| formula | system | functional | spin-up minus spin-down electron count in the atom's Voronoi cell [electrons] |
|---|---|---|---|
| diamond cubic Si | complex formed by N on a lattice site and Sn on a lattice site (N_Si–Sn_Si), charge 0, spin 1/2, about C3v symmetry, nucleus: Sn with 3 Si at 2.54 Å and 1 N at 2.84 Å, part of the defect and with the most spin | DD-PBE0 on HSE06 geometries | 0.312 |